Simulation summary

compound, symmetry, functional, remark, computed bandgap energy [eV]
Bi3AsSe3, P21/m, HSE06, without spin-orbit coupling, 0.68
Sr2O4H2, C2/m, HSE06, -, 4.65